Computed values

Q: What does DFT-r2SCAN give for Ta2V3Cr in R-3m?
A: The interband imaginary permittivity ε″ at 0.5 eV is 52, the interband imaginary permittivity ε″ at 0.75 eV is 40, the interband imaginary permittivity ε″ at 1 eV is 36, the interband imaginary permittivity ε″ at 1.25 eV is 38, the interband imaginary permittivity ε″ at 1.5 eV is 39 and the interband imaginary permittivity ε″ at 2 eV is 41.

Task: estimate the DFT-r2SCAN result for Mg2Ni in I4/mmm.
Answer: bare plasma frequency ωpl 6.03 eV, root-mean-square Fermi velocity 7.72 ×10⁵ m/s, ρ·λ 12.3 ×10⁻¹⁶ Ω m², ħω_p,min 5.89 eV, ωp,max 6.30 eV and resistivity–mean free path product along the best axis 11.9 ×10⁻¹⁶ Ω m²

Q: What does r²SCAN shifted to the HSE06 gap with spin–orbit coupling give for CsTl2Bi2Cl9 in P-3m1?
A: The refractive index at 589 nm (E ⊥ c) is 2.20 and the c-axis refractive index at 589 nm is 2.24.

Task: estimate the r²SCAN+U shifted to the HSE06 gap result for Ca2BiMnO6 in Cmc2_1.
Answer: direct absorption onset at α = 1 μm⁻¹ 3.09 eV, theoretical absorption onset energy minus bandgap 0.09 eV, direct absorption onset at α = 10 μm⁻¹ 3.51 eV, direct optical absorption coefficient α at λ = 589 nm 0.00 per μm and ideal PCE at 0.5 μm absorber thickness (direct transitions only) 3.5 %

Q: What does DFT-r2SCAN give for L12 Pd3Sn?
A: The unscreened plasma energy of the conduction electrons is 2.17 eV, the energy of the lowest plasmon mode is 21.37 eV, the plasmonic figure of merit −ε′/ε″ at 633 nm is 0.37, the solar absorptance αs (opaque) is 34 %, the daylight transmission at 10 nm thickness is 16 % and the avg. Im ε_inter for λ from 800 to 2500 nm is 49.

Task: estimate the DFT-r2SCAN result for Sr12InGa6 in Im-3.
Answer: net magnetization 0.19 μ_B/atom

Task: estimate the DFT-r2SCAN result for CoMn3N4 in I-42m.
Answer: bare plasma frequency ωpl 2.53 eV, root-mean-square Fermi velocity 2.50 ×10⁵ m/s, ρ·λ 20.8 ×10⁻¹⁶ Ω m², ħω_p,min 2.41 eV, ωp,max 2.59 eV and resistivity–mean free path product along the best axis 20.6 ×10⁻¹⁶ Ω m²

Q: What does DFT-r2SCAN give for SrPdPt2Ge2 in P-3m1?
A: The avg. Bader charge (Sr) is 1.45 e, the avg. Bader charge (Pd) is -0.09 e, the avg. Bader charge (Pt) is -1.01 e and the avg. Bader charge (Ge) is 0.33 e.

Q: What does r²SCAN+U+rVV10 give for Cs3K3MnBr8 in R-3m?
A: The conduction-band effective mass is 0.46 m0.

Q: What does r²SCAN+rVV10 give for CaAuBi in R3m?
A: The formation energy from the elements is -0.71 eV atom⁻¹.

Q: What does r²SCAN+rVV10 give for RbK2Tl3I6 in C2/m?
A: The electron effective mass along a direction 20° from [10−1] is 1.2 m0 and the effective electron mass m*e (⊥ to that direction) is 0.34 m0.

Q: What does DFT-r2SCAN give for Gd3Ni7B2 in P6_3/mmc?
A: The net magnetization is 0.60 μ_B/atom.
In experiments on Gd3Ni7B2 (P63/mmc), the saturation moment per atom is 1.74 μB (4.2 K, at 7 T).